DFT results

According to r2SCAN+rVV10, the reaction PH3(g) → PH2* + H* (dissociative adsorption; PH2 goes to the Ga atom and H to the As atom) at two bonded surface atoms (bare Ga and bare As) on −1.5% biaxially strained clean GaAs(110) (cell cross-section 1.31 nm² parallel to the surface) has a P-Ga distance at the transition state (a bond that the reaction forms) of 2.36 Å, a H-As distance at the transition state (a bond that the reaction forms) of 1.73 Å, a P-H distance at the transition state (a bond that the reaction breaks) of 1.85 Å and a lower bound on the transition state's imaginary frequency of 854 cm-1.